Computed values

Crystal, Symmetry, Theory, Remark, Result
monoclinic In₃PAsBi, "Pm, #6", MACE-MPA-0 (machine-learned potential), without LO-TO splitting, ω_max(Γ) 278 cm-1
tetragonal SrPbH₄, "P4/nmm, #129", PET-MAD-S 1.6+D3(BJ) (machine-learned potential), -, formation energy per atom -0.2 eV atom⁻¹